Q: What does DFT (r2SCAN) give for monoclinic HfO2 (001) (t_film = 5.2 Å)?
A: The calculated band gap is 4.80 eV.
In experiments on bulk HfO2 (monoclinic, P21/c), the band gap is 5.7 eV.